At the r²SCAN on HSE06 geometries level, a Lu-on-Hf substitution (Lu(Hf)) in monoclinic hafnium oxide (space group #14) (charge +1, spin 1, about C1 symmetry, nucleus: O with 2 Hf at 2.10 to 2.27 Å and 1 Lu at 2.25 Å, 2.82 Å from the atom with the most spin) (remark: a lower, rearranged state exists) shows a ¹⁷O C_Q of -10.4 MHz and a Voronoi spin population of the atom of 0.657 electrons. At the r²SCAN on HSE06 geometries level, an Os-on-Zr substitution (Os(Zr)) in monoclinic zirconia (charge 0, spin 1, about C1 symmetry, nucleus: O with 3 Zr at 2.07 to 2.15 Å, 2.81 Å from the atom with the most spin) shows a ¹⁷O C_Q of 1.63 MHz and a Voronoi spin population of the atom of 0.030 electrons.